First-principles data

compound	symmetry	case	theory	remark	surface energy [J/m²]
CoAu5In4	Cm	(010) surface, 4.4 Å film	DFT (PBEsol)	-	0.92
WYO4	Cmmm	(010)-oriented surface, film thickness 6.9 Å	HSE06 hybrid DFT	doubtful: it includes the strain energy of another functional's geometry	0.63
La3BiSe2	P-3m1	(10-10) surface, 3.8 Å film	SCAN+rVV10	doubtful: it includes the strain energy of another functional's geometry	1.03
InRh5Sc4	P4/mmm	(110)-oriented surface, film thickness 9.1 Å	PET-OMAD-S+D3(BJ) (machine-learned potential)	-	2.34
ordered PbS0.8Se0.2	I4/m	(001)-oriented surface, film thickness 11.9 Å	SCAN+rVV10	doubtful: it includes the strain energy of another functional's geometry	0.29
GdTlSe2	R-3m	(11-20) surface, 6.2 Å film	HSE06 hybrid DFT	doubtful: it includes the strain energy of another functional's geometry	0.66
NbYO4	P2/c	(010)-oriented surface, film thickness 16.2 Å	HSE06 hybrid DFT	-	1.34
CuPd2Sc3	P4/mmm	(110)-oriented surface, film thickness 6.9 Å	SevenNet-l3i5 (machine-learned potential)	-	0.88
CuAg2	P4/nmm	(110)-oriented surface, film thickness 8.0 Å	r2SCAN meta-GGA	-	1.13
Sc6As5Se	C2/m	(010)-oriented surface, film thickness 5.7 Å	DFT (PBEsol)	-	1.65
MoZr2Ge2	P4/mbm	(100)-oriented surface, film thickness 10.2 Å	r2SCAN+SOC	doubtful: it includes the strain energy of another functional's geometry	2.36
PtB	P-3m1	(11-20)-oriented surface, film thickness 9.2 Å	r2SCAN meta-GGA	-	1.89
TiRu5Si4	P4/mmm	(110) surface, 8.3 Å film	DFT (PBEsol)	-	2.05
NiRhNb	Amm2	(100)-oriented surface, film thickness 5.8 Å	DFT (PBEsol)	-	2.63
Sc2Ge2Se5	Cm	(010)-oriented surface, film thickness 5.5 Å	HISS	doubtful: it includes the strain energy of another functional's geometry	0.17
Rb3CoH6	Fm-3m	(110) surface, 11.9 Å film	r2SCAN+rVV10	-	0.49